Simulation summary

DFT-r2SCAN run on Hf6ZnSb2 in P-62m finished: interband ε2 (0.5 eV) = 30, interband ε2 (0.75 eV) = 27, interband ε2 (1 eV) = 30, interband ε2 (1.25 eV) = 26, interband ε2 (1.5 eV) = 24, interband ε2 (2 eV) = 21
DFT-r2SCAN run on rock-salt YS finished: interband ε2 (3 eV) = 1.1, interband ε2 (5 eV) = 2.8
r2SCAN+rVV10 run on ScGeTe3 in P21/m finished: interband ε2 (3 eV) = 16, interband ε2 (5 eV) = 8.1
DFT-r2SCAN run on YSc2Zn3 in P4/mmm finished: interband ε2 (0.5 eV) = 14, interband ε2 (0.75 eV) = 7.0, interband ε2 (1 eV) = 8.0, interband ε2 (1.25 eV) = 18, interband ε2 (1.5 eV) = 21, interband ε2 (2 eV) = 18